LiAgC2 (space group P-6m2); r²SCAN; gap slope with pressure -148 meV/GPa; calculated gap slope with log volume 4.07 eV; hydrostatic bulk modulus 27.5 GPa
RaPuS3 (space group Pnma, no. 62); r²SCAN+rVV10; sizes of spin moments (with spin-orbit coupling, Pu) 3.74 μB; net spin moment (with spin-orbit coupling) 3.84 μB per formula unit
C13H17BCl2N2 (space group Cc); r²SCAN+rVV10; elastic constant (C44) 3.6 GPa; elastic constant (C55) 5.0 GPa; elastic constant (C66) 5.6 GPa; elastic constant (C15) 1.8 GPa; elastic constant (C25) -1.1 GPa; elastic constant (C35) 0.6 GPa
SrSnB12 (space group Fm-3m, no. 225); r²SCAN; mean electron mass 0.30 electron masses